Computed values

rev-vdW-DF2 predicts that the surface reaction Ru(cyclo[CH2CHCHCHCHCH])(C6H6)_ads → Ru(C6H6)_ads + cyclo[CH2CHCHCHCHCH]_ads on Ru(10-11) (remark: this method puts whole depositions too far uphill) has a ΔEr (each adsorbed species calculated separately) of -0.17 eV. r2SCAN+rVV10 predicts that the reaction O-H* + Ru(tmm)(CO)3 → O-Ru(CO)3(tmm·H)* (Ru(tmm)(CO)3 = tricarbonyl(trimethylenemethane)ruthenium) on a-Si2N2O surface with 1.7 NH2 nm⁻², 3.4 OH nm⁻² and 3.4 NH nm⁻² (A = 1.18 nm² per cell) (remark: not checked against measurements; its edge-sharing tetrahedra may be unusually reactive; one patch of a glass that a learned potential made; the slab has a lower form) has a ΔE, separated reactants → adsorbed products of -0.57 eV. r2SCAN+rVV10//rev-vdW-DF2 gives Mo(NH2)(CO)* → Mo(NH)(CO)* + H* on the Mo/N-terminated β-Mo2N(001) surface (remark: this method puts whole depositions too far uphill) a ΔEr (each adsorbed species calculated separately) of 0.01 eV. rev-vdW-DF2//r2SCAN+rVV10 predicts that the reaction GeH4 → GeH3* + H* (opening one of the surface's Si-Si bonds) on H-passivated Si(110) with a single H bonded to every outermost Si atom (A = 1.25 nm² per cell) (remark: not checked against measurements) has a ΔE, separated reactants → adsorbed products of 0.74 eV. r2SCAN+rVV10//rev-vdW-DF2 predicts that the reaction SiH3F* → SiH2F* + H* on Co/Si-terminated CoSi(100) (remark: not checked against measurements; the slab's lower magnetic state isn't used) has a ΔEr (each adsorbed species calculated separately) of -0.51 eV. ωB97M-V//r2SCAN+rVV10 predicts that the reaction O-H* + Hf(NO3)4 → O-Hf(NO3)3* + HNO3 on W native oxide, modeled as a-WO3 with 4.1 OH/nm² (A = 1.46 nm² per cell) (remark: not checked against measurements; one patch of a glass that a learned potential made; the path is probably at a poor site) has a ΔE, separated reactants → adsorbed products of -1.19 eV, a reaction energy from the separated reactants to the separated products of -0.96 eV and a byproduct desorption energy, E_des of 0.24 eV. r2SCAN+rVV10 predicts that the reaction MoO2Cl2 → MoO2Cl* + Cl* at a full inhibitor layer of butanethiol (bound by BuSH + OH* → C4H9S* + H2O; 3.3 per nm²), less one molecule per cell, on amorphous HfO2 with 6.7 OH per nm² (1.19 nm² cell) (remark: not checked against measurements; in the adsorbed product the ligand only bridges to the surface; one patch of a glass that a learned potential made) has a ΔE, separated reactants → adsorbed products of -1.30 eV. r2SCAN+rVV10//rev-vdW-DF2 gives *TiBr3 → *TiBr2 + *Br on the N/Ti-terminated TiN(100) facet (remark: this method puts whole depositions too far uphill) a ΔEr (each adsorbed species calculated separately) of 0.48 eV.